Relaxed structures from a DFT study of a vacancy of Te next to interstitial H in CdTe (F-43m)

They can include metastable forms and reference structures, such as a clean host or a free molecule. Learned potentials proposed many of the starting structures, and made any amorphous part.

A periodic cell (Cd128HTe127, charge +3), relaxed in HSE06:
256
Lattice="-13.1276 13.1276 13.1276 13.1276 -13.1276 13.1276 13.1276 13.1276 -13.1276" pbc="T T T"
Cd 13.105 9.827 -9.816
Cd 9.848 13.127 -9.833
Te 8.212 8.213 -8.211
Te 14.765 8.205 -8.197
Te 11.484 11.489 -8.2
Te 8.21 14.765 -8.2
Cd 6.575 6.588 -6.566
Cd 9.847 9.847 -6.563
Cd 6.568 13.12 -6.569
Te 8.223 4.945 -4.938
Te 14.764 4.925 -4.921
Te 4.928 8.213 -4.927
Te 11.488 8.205 -4.929
Te 8.205 11.485 -4.927
Te 4.935 14.755 -4.915
Te 4.97 21.281 -4.87
Cd 6.614 3.335 -3.281
Cd 19.675 3.287 -3.273
Cd 3.306 6.604 -3.258
Cd 9.858 6.575 -3.282
Cd 16.411 6.557 -3.29
Cd 6.571 9.849 -3.289
Cd 13.142 9.833 -3.308
Cd 9.832 13.141 -3.308
Cd 6.568 16.393 -3.278
Te 4.908 11.471 -1.656
Te 11.482 11.484 -1.679
Te 21.324 1.65 -1.631
Te 4.923 4.921 -1.641
Te 11.477 4.914 -1.648
Te 18.046 4.927 -1.637
Te 1.636 8.213 -1.635
Te 8.201 8.202 -1.641
Te 14.764 8.197 -1.648
Te 1.648 14.755 -1.629
Te 8.212 14.762 -1.627
Te 4.933 18.038 -1.631
Te 1.693 21.281 -1.593
Cd 9.873 9.84 -0.055
Cd 13.119 13.118 -0.081
Cd 6.61 0.001 0.047
Cd 13.131 -0.002 -0.001
Cd 19.676 0.001 0.008
Cd 9.848 3.277 0
Cd 16.414 3.259 -0.02
Cd 13.131 6.541 -0.029
Cd -0.003 6.588 0.012
Cd 6.568 6.563 0.004
Cd 3.274 9.849 0.007
Cd -0.006 13.12 0.004
Cd 6.521 13.12 -0.043
Cd 3.285 16.393 0.004
Cd 0.019 -0.009 0.083
Cd 3.283 3.335 0.05
Cd 0.003 19.633 0.059
Te 14.767 -1.638 1.64
Te -1.645 1.647 1.647
Te 4.919 1.64 1.632
Te 11.481 1.633 1.634
Te 18.047 1.643 1.644
Te 8.202 4.916 1.638
Te 14.754 4.892 1.615
Te -1.648 8.213 1.648
Te 4.922 8.202 1.637
Te 11.468 8.183 1.625
Te 8.174 11.44 1.61
Te 1.637 11.485 1.641
Te -1.637 14.765 1.646
Te 4.936 14.762 1.649
Te 8.221 -1.654 1.657
Te 1.641 -1.642 1.689
Te 21.316 -1.625 1.659
Te 1.625 4.945 1.659
Te 1.66 18.023 1.666
Cd 9.41 13.57 2.847
Cd 13.279 9.714 3.1
Cd 16.458 6.459 3.212
Cd 6.562 -3.276 3.293
Cd 13.126 -3.268 3.279
Cd 19.682 -3.281 3.295
Cd 3.299 0.022 3.312
Cd 9.855 0.001 3.292
Cd 16.411 -0.008 3.277
Cd -0.002 3.287 3.295
Cd 6.564 3.277 3.284
Cd 13.131 3.25 3.272
Cd 19.71 3.263 3.274
Cd 9.846 6.526 3.282
Cd -3.279 6.561 3.278
Cd 3.282 6.575 3.294
Cd 0.001 9.847 3.283
Cd 6.508 9.84 3.31
Cd -3.269 13.128 3.285
Cd 3.255 13.141 3.269
Cd -0.009 16.398 3.297
Cd 6.515 16.461 3.285
Cd -3.286 19.688 3.285
Cd 3.271 19.703 3.29
Te 8.203 -4.915 4.926
Te 14.775 -4.906 4.915
Te 4.924 -1.641 4.926
Te 11.489 -1.64 4.925
Te 18.048 -1.637 4.925
Te 1.636 1.646 4.926
Te 8.198 1.633 4.917
Te 14.768 1.629 4.919
Te -1.645 4.927 4.923
Te 4.916 4.914 4.913
Te 11.48 4.895 4.917
Te 18.073 4.902 4.931
Te 14.77 8.095 4.888
Te 1.634 8.205 4.924
Te 8.188 8.183 4.904
Te -1.636 11.489 4.921
Te 4.884 11.484 4.919
Te -4.917 14.775 4.92
Te 1.639 14.767 4.93
Te -1.641 18.054 4.919
Te 4.905 18.071 4.941
Te 8.172 14.815 4.978
Te 11.807 11.219 5.244
H 12.885 10.567 6.321
Cd 16.436 3.235 6.545
Cd -3.252 9.827 6.542
Cd 6.541 -6.525 6.562
Cd 13.12 -6.501 6.556
Cd 3.277 -3.275 6.563
Cd 9.842 -3.268 6.563
Cd 16.412 -3.27 6.567
Cd 0.002 -0.002 6.563
Cd 6.563 -0.002 6.568
Cd 13.128 -0.007 6.565
Cd -3.267 3.27 6.555
Cd 3.279 3.281 6.566
Cd 9.835 3.25 6.567
Cd 13.144 6.439 6.58
Cd -6.504 6.506 6.567
Cd 6.534 6.541 6.567
Cd 0.001 6.558 6.562
Cd 3.256 9.833 6.578
Cd -6.481 13.119 6.584
Cd -0.001 13.126 6.566
Cd 6.482 13.118 6.555
Cd -3.268 16.415 6.562
Cd 3.264 16.413 6.568
Cd -0.002 19.686 6.565
Cd 9.664 9.715 6.714
Te 8.166 -8.158 8.232
Te 14.768 -8.147 8.205
Te 4.909 -4.907 8.212
Te 11.479 -4.905 8.212
Te 1.64 -1.637 8.201
Te 8.203 -1.638 8.203
Te 14.767 -1.641 8.203
Te -1.634 1.639 8.203
Te 4.915 1.635 8.199
Te 11.483 1.629 8.205
Te -4.898 4.895 8.224
Te 1.643 4.924 8.2
Te 8.178 4.892 8.19
Te 14.778 4.855 8.214
Te 11.452 8.096 8.206
Te -1.633 8.205 8.201
Te 4.915 8.197 8.201
Te -4.875 11.485 8.205
Te 1.637 11.491 8.204
Te 8.135 11.491 8.219
Te -1.638 14.774 8.2
Te 4.914 14.779 8.21
Cd 6.569 -3.278 9.837
Cd 13.13 -3.27 9.849
Cd 3.281 -0.003 9.836
Cd 9.84 -0.007 9.848
Cd 16.401 -0.003 9.837
Cd 0.004 3.285 9.828
Cd 16.399 6.477 9.835
Cd -3.273 6.575 9.835
Cd 3.273 6.557 9.847
Cd -6.485 9.861 9.834
Cd -0.001 9.853 9.841
Cd 3.272 13.124 9.845
Cd 0.003 16.409 9.843
Cd 13.152 -9.739 9.856
Cd 9.843 -6.532 9.856
Cd 13.108 3.235 9.873
Cd 6.543 3.259 9.85
Cd 9.775 6.459 9.894
Cd 6.51 9.813 9.886
Cd -3.252 13.149 9.863
Cd 9.756 13.095 9.863
Cd 12.704 9.406 10.296
Cd -9.427 13.549 10.265
Te 14.722 -11.445 11.523
Te 11.475 -8.184 11.501
Te 8.198 -4.911 11.494
Te 4.931 -1.633 11.477
Te 11.488 -1.637 11.485
Te 8.207 1.644 11.483
Te 1.647 1.651 11.478
Te -1.622 4.943 11.469
Te 4.927 4.927 11.482
Te 11.494 4.902 11.509
Te -4.916 8.199 11.493
Te 1.648 8.22 11.473
Te 8.207 8.2 11.491
Te -8.169 11.442 11.523
Te -1.637 11.487 11.488
Te 4.912 11.495 11.495
Te 11.452 11.527 11.53
Te -4.932 14.768 11.483
Te 1.635 14.763 11.479
Cd 9.846 -9.839 13.137
Cd 6.573 -6.57 13.12
Cd 3.323 -3.315 13.075
Cd 9.858 -3.281 13.119
Cd 6.572 0.002 13.113
Cd -3.279 3.333 13.079
Cd 3.291 3.287 13.112
Cd 9.837 3.263 13.146
Cd -6.562 6.564 13.129
Cd -0.001 6.603 13.105
Cd 6.556 6.558 13.137
Cd 3.273 9.85 13.133
Cd -3.271 9.852 13.126
Cd 9.793 9.838 13.184
Cd -9.857 9.862 13.206
Te 1.655 -1.637 14.7
Te -1.586 1.687 14.736
Te 1.668 4.969 14.73
Te 8.205 -8.205 14.769
Te 4.927 -4.928 14.771
Te 8.223 -1.624 14.752
Te 4.933 1.65 14.761
Te -4.921 4.919 14.77
Te 8.205 4.923 14.769
Te -8.198 8.2 14.775
Te -1.638 8.212 14.767
Te 4.93 8.217 14.762
Te 11.488 8.201 14.763
Cd 3.299 -0.032 16.321
Cd 6.621 -3.289 16.357
Cd 6.573 3.288 16.41
Cd 0.016 3.412 16.37
Cd -3.3 6.595 16.392
Cd 3.292 6.595 16.407
Te 4.966 -1.601 18.016
Te 1.721 1.728 17.964
Te 4.937 4.944 18.039
Te -1.642 4.958 18.049
Te 8.199 -4.926 18.053
Cd 3.732 -3.722 19.268
Cd -0.377 0.629 19.315
Cd -3.322 3.412 19.707
Cd 3.292 3.389 19.716
Te 4.959 1.683 21.286
Te -1.728 1.728 21.413

A periodic cell (Cd128HTe127, charge +1), relaxed in HSE06:
256
Lattice="-13.1276 13.1276 13.1276 13.1276 -13.1276 13.1276 13.1276 13.1276 -13.1276" pbc="T T T"
Cd 9.85 13.118 -9.846
Te 14.768 8.205 -8.205
Te 11.484 11.477 -8.207
Te 8.21 14.77 -8.205
Cd 13.128 6.564 -6.567
Cd 9.842 9.836 -6.57
Cd 16.413 9.835 -6.558
Cd 6.595 13.105 -6.592
Te 14.772 4.928 -4.921
Te 21.32 4.912 -4.906
Te 4.946 8.151 -4.899
Te 11.486 8.204 -4.925
Te 8.203 11.478 -4.92
Te 4.957 14.732 -4.888
Te 11.484 14.766 -4.933
Cd 13.126 3.292 -3.289
Cd 19.684 3.273 -3.258
Cd 3.272 6.535 -3.267
Cd 9.845 6.566 -3.285
Cd 16.42 6.551 -3.273
Cd 6.563 9.832 -3.282
Cd 13.124 9.861 -3.302
Cd 3.253 13.106 -3.25
Cd 9.85 13.126 -3.29
Cd 6.603 16.414 -3.243
Cd 3.28 19.753 -3.235
Te 14.788 8.235 -1.662
Te 1.635 1.644 -1.631
Te 21.248 1.619 -1.557
Te 4.925 4.911 -1.628
Te 11.491 4.929 -1.634
Te 18.031 4.897 -1.603
Te 8.208 8.202 -1.637
Te 4.925 11.478 -1.642
Te 11.488 11.489 -1.645
Te 1.64 14.77 -1.636
Te 8.217 14.757 -1.628
Te 4.918 18.057 -1.648
Te 1.621 21.363 -1.62
Cd -0.005 0.004 0.009
Cd 6.558 -0.002 0.008
Cd 16.431 3.207 0.03
Cd 3.278 3.277 0.012
Cd 9.806 3.287 -0.039
Cd 22.949 3.273 0.007
Cd 6.56 6.566 -0.001
Cd 13.128 6.625 -0.047
Cd 19.691 6.556 0
Cd 3.275 9.836 -0.004
Cd 9.84 9.858 -0.006
Cd -0.001 13.118 0.005
Cd 6.555 13.126 0.005
Cd 3.282 16.42 0.007
Cd 19.562 0.017 0.129
Te 11.451 1.604 1.606
Te 24.605 1.644 1.646
Te 1.637 4.928 1.64
Te 8.211 4.929 1.646
Te 14.809 4.982 1.605
Te 4.92 8.204 1.64
Te 11.487 8.217 1.641
Te 1.638 11.477 1.639
Te 8.2 11.489 1.643
Te 4.912 14.766 1.639
Te 8.191 18.038 1.638
Te 1.637 18.056 1.639
Te 14.73 -1.656 1.666
Te 1.636 -1.634 1.652
Te 21.304 -1.632 1.657
Te 4.924 1.638 1.651
Te 21.294 4.897 1.659
Te 17.829 1.547 1.862
Cd 12.723 3.7 2.877
Cd 3.281 -0.001 3.294
Cd 9.813 -0.022 3.31
Cd 19.66 3.206 3.259
Cd -0.001 3.285 3.279
Cd 6.556 3.293 3.281
Cd 3.278 6.565 3.283
Cd 9.798 6.625 3.283
Cd 16.39 6.653 3.301
Cd -0.007 9.835 3.278
Cd 6.544 9.862 3.278
Cd 13.107 9.899 3.261
Cd -3.273 13.132 3.277
Cd 3.269 13.127 3.282
Cd 9.833 13.14 3.282
Cd -0.003 16.412 3.281
Cd 6.551 16.404 3.285
Cd 3.281 19.692 3.285
Cd -0.004 22.963 3.276
Cd 16.082 -0.09 3.609
Te 8.217 -4.923 4.928
Te 4.924 -1.65 4.925
Te 11.512 -1.656 4.885
H 14.768 0.52 4.923
Te 1.64 1.648 4.923
Te 8.199 1.643 4.923
Te -1.643 4.928 4.919
Te 4.924 4.928 4.926
Te 18.086 4.982 4.882
Te -4.902 8.235 4.903
Te 1.64 8.205 4.923
Te 8.183 8.235 4.942
Te 14.768 8.28 4.923
Te -1.631 11.493 4.918
Te 4.912 11.493 4.928
Te 11.474 11.506 4.931
Te -4.913 14.771 4.917
Te 1.64 14.776 4.923
Te 8.194 14.771 4.928
Te -1.643 18.055 4.919
Te 4.923 18.055 4.926
Te 18.024 -1.656 4.96
Te 11.45 4.982 4.963
Cd 13.454 -0.091 6.237
Cd 13.147 6.653 6.544
Cd 6.57 -6.565 6.569
Cd 16.444 -3.354 6.599
Cd 9.867 -3.283 6.565
Cd 0 -0.001 6.551
Cd 6.558 -0.01 6.564
Cd 9.876 3.207 6.586
Cd -3.276 3.292 6.564
Cd 3.282 3.285 6.566
Cd -6.517 6.625 6.562
Cd 0.002 6.564 6.563
Cd 6.573 6.551 6.574
Cd 3.287 9.835 6.567
Cd -3.263 9.861 6.567
Cd 9.836 9.873 6.579
Cd -6.552 13.14 6.563
Cd 0.012 13.127 6.563
Cd 6.554 13.132 6.568
Cd -3.27 16.404 6.56
Cd 3.284 16.412 6.564
Cd 9.837 16.403 6.578
Cd -6.55 19.663 6.554
Cd 16.813 3.7 6.968
Te 11.707 1.547 7.983
Te 4.932 -4.926 8.215
Te 11.491 -4.937 8.2
Te 14.806 -1.656 8.179
Te 1.645 -1.634 8.194
Te 8.232 -1.632 8.188
Te 4.931 1.644 8.199
Te -4.931 4.929 8.2
Te 1.643 4.928 8.206
Te 8.243 4.897 8.186
Te 14.727 4.982 8.24
Te -8.206 8.217 8.204
Te -1.64 8.204 8.205
Te 4.933 8.201 8.214
Te 11.479 8.22 8.212
Te -4.92 11.489 8.203
Te 1.642 11.477 8.206
Te 8.188 11.499 8.225
Te -1.632 14.766 8.207
Te 4.917 14.772 8.213
Te 11.453 14.758 8.237
Te -4.91 18.039 8.207
Cd 9.974 0.018 9.716
Cd 9.843 -6.572 9.847
Cd 6.584 -3.275 9.837
Cd 13.126 -3.283 9.824
Cd 3.286 0.004 9.836
Cd 13.105 3.206 9.815
Cd 0.003 3.277 9.833
Cd 6.587 3.273 9.838
Cd -3.28 6.566 9.846
Cd 9.845 6.556 9.846
Cd 0.005 9.836 9.849
Cd -3.275 13.126 9.84
Cd 3.281 13.118 9.84
Cd -6.572 16.412 9.837
Cd 13.112 -9.852 9.854
Cd 3.287 6.563 9.852
Cd -6.559 9.857 9.851
Cd 6.555 9.853 9.866
Cd 13.112 9.873 9.855
Cd -9.847 13.14 9.858
Cd 9.79 13.144 9.9
Te 8.288 1.619 11.402
Te 11.505 4.897 11.448
Te 11.469 -8.215 11.498
Te 8.203 -4.928 11.487
Te 14.763 -4.923 11.474
Te 4.943 -1.629 11.47
Te 11.502 -1.632 11.459
Te 1.646 1.644 11.476
Te -1.644 4.911 11.473
Te 4.939 4.913 11.475
Te -4.928 8.202 11.482
Te 1.646 8.205 11.499
Te 8.205 8.2 11.485
Te -8.207 11.489 11.49
Te -1.644 11.478 11.488
Te 4.906 11.495 11.514
Te 11.466 11.499 11.503
Te -4.936 14.757 11.474
Te 1.64 14.77 11.481
Cd 13.121 -6.565 13.121
Cd 3.297 -3.254 13.118
Cd 9.853 -3.275 13.107
Cd 0 0.013 13.115
Cd 6.618 0.017 13.072
Cd -3.274 3.285 13.136
Cd 3.296 3.275 13.119
Cd 9.852 3.273 13.104
Cd 0.009 6.535 13.112
Cd -6.564 6.566 13.13
Cd 6.565 6.556 13.125
Cd 13.116 6.551 13.118
Cd -3.283 9.832 13.127
Cd 3.283 9.845 13.149
Cd -9.843 9.862 13.147
Cd 9.825 9.853 13.135
Cd 0.027 13.105 13.096
Te 8.221 -1.629 14.748
Te 4.955 1.631 14.736
Te -1.665 8.151 14.745
Te 4.93 -4.908 14.761
Te 11.475 -4.926 14.759
Te 1.649 -1.622 14.757
Te -1.64 1.638 14.769
Te 11.492 1.644 14.76
Te 1.647 4.906 14.763
Te 8.216 4.912 14.752
Te -8.205 8.204 14.77
Te 4.918 8.191 14.773
Te 11.477 8.201 14.758
Te -4.922 11.478 14.766
Cd 9.836 -6.577 16.398
Cd 6.573 -3.254 16.394
Cd 3.296 0.02 16.395
Cd 0.001 3.277 16.41
Cd 6.572 3.275 16.395
Cd -3.297 6.535 16.419
Cd 3.277 6.546 16.414
Cd 9.838 6.563 16.404
Cd -6.561 9.836 16.415
Cd -0.036 9.774 16.374
Cd 6.542 9.844 16.408
Te 4.934 -1.622 18.042
Te 4.927 4.906 18.043
Te 8.192 8.205 18.045
Te 1.641 1.636 18.05
Te -1.646 4.906 18.057
Te 1.64 8.194 18.05
Cd 3.302 -3.229 19.711
Cd -0.015 0.02 19.706
Cd 3.28 3.277 19.69
Cd 0.004 6.546 19.686
Te 1.632 -1.622 21.344
Te 4.921 1.638 21.331
Te 1.633 4.906 21.337

A periodic cell (Cd128HTe127, charge -1), relaxed in HSE06:
256
Lattice="-13.1276 13.1276 13.1276 13.1276 -13.1276 13.1276 13.1276 13.1276 -13.1276" pbc="T T T"
Te 8.233 8.227 -8.226
Te 11.509 11.486 -8.228
Te 8.225 14.746 -8.225
Cd 6.586 6.608 -6.571
Cd 16.398 9.839 -6.576
Cd 9.873 9.857 -6.574
Cd 6.579 13.117 -6.576
Cd 9.851 16.396 -6.571
Te 8.206 4.948 -4.925
Te 14.768 4.921 -4.923
Te 4.934 8.233 -4.921
Te 11.498 8.206 -4.924
Te 18.038 8.206 -4.922
Te 8.225 11.486 -4.923
Te 14.768 11.484 -4.923
Te 4.931 14.742 -4.927
Te 8.204 18.023 -4.924
Cd 6.558 3.307 -3.286
Cd 13.118 3.288 -3.278
Cd 9.854 6.575 -3.274
Cd 16.412 6.554 -3.271
Cd 13.139 9.839 -3.27
Cd 6.583 9.859 -3.267
Cd 3.298 13.113 -3.266
Cd 9.873 13.114 -3.271
Cd 6.582 16.369 -3.277
Cd 3.323 19.653 -3.241
Te 11.482 4.927 -1.625
Te 18.067 4.915 -1.636
Te 4.92 4.953 -1.644
Te 1.643 8.233 -1.63
Te 8.226 8.224 -1.62
Te 14.769 8.192 -1.625
Te 4.959 11.497 -1.605
Te 11.51 11.482 -1.619
Te 1.637 14.743 -1.633
Te 8.231 14.743 -1.621
Te 4.947 17.984 -1.617
Cd 3.252 22.982 -0.113
Cd 3.279 3.307 -0.007
Cd 9.821 3.269 -0.011
Cd 16.416 3.269 -0.006
Cd -0.007 6.608 0.022
Cd 6.568 6.58 0.005
Cd 13.122 6.568 0.037
Cd 19.675 6.577 0.03
Cd 16.389 9.84 0.038
Cd 3.296 9.859 0.019
Cd 9.871 9.851 0.043
Cd -0.012 13.117 0.015
Cd 3.287 16.368 0.018
Cd 6.555 19.687 -0.009
Cd 6.628 13.107 0.064
Te 4.905 1.635 1.607
Te 11.466 1.616 1.614
Te 18.07 1.619 1.62
Te 24.635 1.615 1.592
Te 1.638 4.947 1.642
Te 8.202 4.925 1.638
Te 14.768 4.895 1.641
Te 21.327 4.918 1.645
Te 1.641 18.022 1.641
Te 4.895 21.356 1.585
Te 1.637 24.613 1.592
Te -1.663 8.227 1.669
Te 4.944 8.224 1.662
Te 11.513 8.229 1.696
Te 18.033 8.205 1.68
Te 1.64 11.486 1.662
Te 8.3 11.511 1.736
Te -1.661 14.746 1.661
Te 4.943 14.743 1.667
Cd 3.256 -0.005 3.247
Cd 9.781 -0.021 3.217
Cd 22.989 -0.013 3.241
Cd 3.287 19.696 3.245
Cd 0.019 22.967 3.244
Cd 16.421 -0.01 3.266
Cd 13.122 3.241 3.263
Cd -0.007 3.272 3.251
Cd 6.552 3.269 3.257
Cd 19.69 3.264 3.282
Cd 16.391 6.547 3.307
Cd 3.29 6.574 3.29
Cd 9.854 6.559 3.29
Cd -0.011 9.858 3.309
Cd 6.607 9.851 3.307
Cd 3.292 13.114 3.309
Cd -0.007 16.396 3.287
Cd 6.587 16.397 3.293
Cd 13.157 9.855 3.394
Cd 10.005 13.093 3.441
Te 14.766 -4.894 4.91
Te 18.087 -1.653 4.885
Te 4.899 -1.645 4.9
Te 11.45 -1.631 4.886
Te 1.642 1.648 4.908
Te 8.177 1.615 4.902
Te 14.772 1.615 4.914
Te -1.647 4.915 4.906
Te 4.938 4.927 4.918
Te 11.461 4.857 4.898
Te 18.049 4.888 4.924
Te 1.64 8.206 4.934
Te 8.259 8.228 4.949
Te -1.665 11.486 4.946
Te 4.945 11.482 4.946
Te 1.641 14.763 4.935
Te 8.238 14.762 4.94
Te -1.657 18.043 4.917
Te 4.927 18.055 4.907
Te 1.64 21.32 4.906
Te 14.779 8.165 4.962
Te 11.725 11.585 5.162
Cd 9.826 -3.269 6.549
Cd 16.425 -3.262 6.547
Cd 13.111 -0.015 6.547
Cd 13.085 6.525 6.522
Cd 6.555 -6.553 6.555
Cd 13.131 -6.532 6.567
Cd 0.009 0 6.552
Cd 6.535 -0.014 6.553
Cd 9.826 3.24 6.558
Cd 3.285 3.287 6.554
Cd 16.396 3.269 6.577
Cd 19.666 6.547 6.581
Cd -0.012 6.554 6.56
Cd 6.6 6.568 6.558
Cd -3.32 9.84 6.583
Cd 3.293 9.839 6.575
Cd 9.957 9.854 6.593
Cd -0.011 13.127 6.573
Cd 6.598 13.123 6.589
Cd -3.312 16.4 6.558
Cd 3.291 16.415 6.56
Cd -0.004 19.682 6.552
Cd 15.752 9.783 7.221
Te 8.203 -8.18 8.206
Te 14.768 -8.173 8.204
Te 11.474 -4.894 8.202
Te 8.183 -1.641 8.205
Te 14.768 -1.641 8.204
Te -1.629 1.635 8.205
Te 4.91 1.635 8.204
Te 11.478 1.615 8.208
Te 1.64 4.921 8.204
Te 8.203 4.894 8.204
Te 14.768 4.913 8.204
Te -1.657 8.192 8.203
Te 4.938 8.192 8.205
Te 11.523 8.163 8.215
Te 18.011 8.164 8.193
Te -4.971 11.485 8.201
Te 1.641 11.484 8.204
Te 8.252 11.485 8.208
Te -1.655 14.776 8.206
Te 4.937 14.776 8.203
Cd 13.777 9.786 9.194
Cd 16.405 -6.533 9.841
Cd 13.141 3.269 9.832
Cd 9.869 6.545 9.827
Cd 3.292 6.554 9.848
Cd -0.012 9.839 9.834
Cd 6.601 9.84 9.826
Cd -6.676 9.854 9.815
Cd -3.317 13.123 9.82
Cd 3.292 13.128 9.836
Cd 13.093 -9.765 9.88
Cd 9.822 -6.519 9.852
Cd 6.536 -3.27 9.856
Cd 13.111 -3.262 9.861
Cd 3.272 0 9.857
Cd 9.83 -0.011 9.857
Cd -0.005 3.288 9.854
Cd 6.557 3.268 9.852
Cd -3.319 6.568 9.85
Cd 9.947 13.052 9.896
Cd 6.594 16.4 9.852
Te 11.758 11.338 11.214
Te -8.444 11.585 11.247
Te 14.757 8.164 11.448
Te 14.717 -11.425 11.5
Te 11.456 -8.137 11.517
Te 8.176 -4.9 11.508
Te 11.45 -1.653 11.523
Te 4.899 -1.641 11.51
Te 1.639 1.648 11.501
Te 8.184 1.619 11.506
Te -1.657 4.927 11.491
Te 4.928 4.915 11.502
Te 11.488 4.888 11.485
Te -4.978 8.229 11.459
Te 1.642 8.206 11.475
Te 8.243 8.205 11.469
Te -1.664 11.482 11.463
Te 4.946 11.486 11.463
Te 8.252 14.743 11.465
Te -4.956 14.762 11.469
Te 1.64 14.763 11.474
Cd 10.025 9.884 12.948
Cd -6.723 13.093 12.968
Cd 13.077 13.052 13.025
Cd 9.845 -9.847 13.127
Cd 9.846 3.264 13.127
Cd 13.145 6.546 13.103
Cd -0.009 6.574 13.119
Cd 6.593 6.576 13.112
Cd -3.326 9.851 13.101
Cd 3.292 9.858 13.099
Cd -0.011 13.114 13.099
Cd 6.604 13.115 13.111
Cd 9.78 -3.261 13.193
Cd 0.025 -0.005 13.162
Cd 6.547 -0.013 13.168
Cd -3.271 3.269 13.151
Cd 3.287 3.272 13.157
Te -1.663 8.224 14.746
Te 4.944 8.227 14.74
Te 11.504 8.205 14.729
Te -5.019 11.511 14.673
Te 1.641 11.486 14.747
Te 8.304 11.453 14.668
Te 1.644 -1.642 14.817
Te -1.624 1.635 14.802
Te 4.901 1.616 14.816
Te -4.921 4.926 14.77
Te 1.643 4.948 14.767
Te 8.209 4.918 14.764
Te 8.106 -1.674 14.867
Cd 6.63 9.866 16.343
Cd 9.816 -6.551 16.425
Cd 9.805 -0.013 16.425
Cd 0.003 3.307 16.415
Cd 6.564 3.281 16.409
Cd -3.288 6.58 16.404
Cd 3.289 6.608 16.386
Cd 9.861 6.576 16.38
Cd -6.59 9.851 16.366
Cd -0.015 9.859 16.389
Cd 3.334 -0.076 16.511
Cd 6.385 -3.241 16.588
Te 1.692 1.702 18.035
Te 4.953 4.99 18.02
Te -4.945 8.224 18.029
Te 8.166 -4.922 18.067
Te 8.157 1.616 18.071
Te -1.639 4.953 18.052
Te 4.651 -1.791 18.321
Cd 6.462 -0.076 19.638
Cd -3.276 3.307 19.694
Cd 3.316 3.362 19.656
Cd 0.309 0.203 20
H 1.642 -0.158 21.332
Te 4.937 1.702 21.28
Te -1.655 1.702 21.383
Cd 2.974 0.204 22.664
